1. Mn4S2TeSe (space group P-6m2): PBEsol (remark: not the ground state; doubtful) average distance from each atom to its closest neighbor 2.530 Å, cell parameter a 3.655 Å, lattice parameter c 11.80 Å, first-shell ⟨d⟩ at the Mn site 2.613 Å
2. Ga2SeS (space group P-6m2): r2SCAN+rVV10 cell parameter a 3.667 Å, lattice parameter c 15.81 Å, ρ 4.519 g/cm³, average distance from each atom to its closest neighbor 2.393 Å, shortest Ga–neighbor distance in the first coordination shell 2.355 Å, maximum distance from Ga to its first-shell neighbors 2.437 Å
3. 4H-Cu (space group P63/mmc), +1.5% uniaxial strain along [11-20]: r2SCAN frequency of the lowest Γ-point optical mode (negative values denote imaginary frequencies) 78.58 cm⁻¹
4. SnHfO4 (space group P-4m2): LDA harmonic average of the effective mass of holes over crystal directions 1.820 mₑ
5. Ge3S2Te3Se, two-dimensional structure, in the unit cell of Sn3S2Te3Se: PW91 (remark: doubtful) workfunction 5.59 eV
6. GeSi2O6 (space group C2), +2.4% equibiaxial strain in (001), other strain components zero: rigid-ion Morse (force field) E(ε) − E(0) 3.552 meV/atom, mean in-plane stress (negative in compression) 1.627 GPa
7. WRuC2 (space group P3m1): r2SCAN cell volume per atom 12.3 A^3/atom
8. Zn2Cd2S3Se (space group P3m1), (0001) in-plane biaxial strain of +3%: Stillinger-Weber (force field) (remark: without LO-TO splitting) highest Γ-point phonon frequency 460 cm⁻¹